DFT results

atomic W adsorbed on Si-terminated tetragonal WSi2(112) precovered with 14.5 F per nm² (1.24 nm² cell) was studied in rev-vdW-DF2 (remark: the surface itself rearranges; the layer rearranges into a lower form than its reference; an adsorbed state may be short-lived; the layer has a lower arrangement that the search missed; may include a further rebuilding of the surface), where its minimum bond length from adsorbed-species tungsten to surface silicon equals 2.47 Å and its shortest W(adsorbate)–W(surface) bond length equals 2.53 Å.